MgSnPAs in #24, Ge atom occupying an As lattice site, 1 out of 8 by mBJ => total magnetization of the cell 1 Bohr magnetons, maximum atom-resolved spin moment 0.334 Bohr magnetons
GaAl4BN6 in #143, C atom occupying a N lattice site (site 1 of 4), 1 out of 18 by DFT (PBEsol) => total magnetization of the cell 1 Bohr magnetons, maximum atom-resolved spin moment 0.304 Bohr magnetons
LaCu2O4 in #88, neutral Cu vacancy, periodic cell with 28 atoms by HSEsol => total magnetization of the cell 1 Bohr magnetons, maximum atom-resolved spin moment 0.676 Bohr magnetons
tetragonal strontium molybdate, Ti atom occupying a Sr lattice site, 1 out of 8 by DFT (PBEsol) => total magnetization of the cell 2 Bohr magnetons
sodium hexafluoroscandate in #14, Ti atom occupying a Sc lattice site, 1 out of 4 by EV93 => total magnetization of the cell 1 Bohr magnetons, maximum atom-resolved spin moment 0.904 Bohr magnetons
AgZn3InS5 in #1, Bi atom occupying a S lattice site (site 2 of 10), 1 out of 20 by r2SCAN+D3(BJ)-ATM => total magnetization of the cell 1 Bohr magnetons, maximum atom-resolved spin moment 0.252 Bohr magnetons
cesium magnesium iodide in #194, Te atom occupying an I lattice site, 1 out of 18 by r2SCAN meta-GGA => total magnetization of the cell 0.999 Bohr magnetons, maximum atom-resolved spin moment 0.441 Bohr magnetons
tetragonal STO in #140, Ba atom occupying a Ti lattice site, 1 out of 8 by MS1 => total magnetization of the cell 2 Bohr magnetons, maximum atom-resolved spin moment 0.284 Bohr magnetons
Cd2MnSbO6 in #12, Bi atom occupying a Cd lattice site, 1 out of 8 by r2SCAN meta-GGA (remark: not the ground state) => total magnetization of the cell 17 Bohr magnetons, maximum atom-resolved spin moment 3.818 Bohr magnetons
TiClI2 in Ama2, Hf substituting for Ti, 1 in 8 by rMS-RPBEl (remark: doubtful) => total magnetization of the cell 5.999 Bohr magnetons
polar orthorhombic hafnia in #29, Y atom occupying a Hf lattice site, 25% Y-doped by r2SCAN+D3(BJ) => total magnetization of the cell 1 Bohr magnetons, maximum atom-resolved spin moment 0.273 Bohr magnetons
ZnPVO5 in #15, neutral P on the vanadium site, periodic cell with 32 atoms by HISS => total magnetization of the cell 6 Bohr magnetons, maximum atom-resolved spin moment 1.641 Bohr magnetons
Rb2LiAlH6 in #225, Ba atom occupying a Rb lattice site, 1 out of 8 by r2SCAN meta-GGA (remark: doubtful) => total magnetization of the cell 0.409 Bohr magnetons, maximum atom-resolved spin moment 0.013 Bohr magnetons
β-bismuth tantalate, Fe atom occupying a Ta lattice site (site 2 of 2), 12.5% Fe-doped by DFT (PBEsol) (remark: doubtful: the cell isn't fully relaxed) => total magnetization of the cell 3 Bohr magnetons, maximum atom-resolved spin moment 2.071 Bohr magnetons
ScAl3N4 in Amm2, neutral Al vacancy (site 1 of 2), 64-atom cell by DFT (PBEsol) => total magnetization of the cell 3 Bohr magnetons, maximum atom-resolved spin moment 0.559 Bohr magnetons
CsYMnBr6 in #149, Ba atom occupying a Cs lattice site, 1 out of 6 by EV93 => total magnetization of the cell 28.98 Bohr magnetons, maximum atom-resolved spin moment 4.359 Bohr magnetons
CuSiO3 in Pmma, Mo substituting for Cu, 1 in 6 by r2SCAN meta-GGA (remark: not the ground state) => total magnetization of the cell 7.012 Bohr magnetons
K2SnSeTe in #11, Bi atom occupying a Te lattice site, 25% Bi-doped by r2SCAN+rVV10 (remark: doubtful) => total magnetization of the cell 0.977 Bohr magnetons, maximum atom-resolved spin moment 0.146 Bohr magnetons
InS in Pnnm, Ca substituting for In, 1 in 16 by DFT (PBEsol) (remark: doubtful: it relaxed to a cell whose proportions differ from the given one's by over 8%) => total magnetization of the cell 0.797 Bohr magnetons, maximum atom-resolved spin moment 0.129 Bohr magnetons
CoTcCl6 in #162, neutral Cl vacancy, periodic cell with 24 atoms by rVV10 => total magnetization of the cell 5 Bohr magnetons, maximum atom-resolved spin moment 2.261 Bohr magnetons
magnesium boron nitride in #176, neutral B on the N site, periodic cell with 28 atoms by r2SCAN meta-GGA => total magnetization of the cell 2 Bohr magnetons, maximum atom-resolved spin moment 0.547 Bohr magnetons
K2H6CoP2O8 in #12, neutral H vacancy (next to 1 O), periodic cell with 38 atoms by SCAN0 => total magnetization of the cell 7 Bohr magnetons, maximum atom-resolved spin moment 3.264 Bohr magnetons
Mg4Sc5Ni in #123, Cd atom occupying a Mg lattice site (site 1 of 2), 12.5% Cd-doped by r2SCAN meta-GGA (remark: doubtful: a missing or small moment may come from starting with too little spin, or none) => total magnetization of the cell 0.005 Bohr magnetons, maximum atom-resolved spin moment 0.001 Bohr magnetons
Ba2V3O9 in P21, Ti substituting for V (site 3 of 3), 1 in 6 by r2SCAN meta-GGA => total magnetization of the cell 1 Bohr magnetons, maximum atom-resolved spin moment 0.784 Bohr magnetons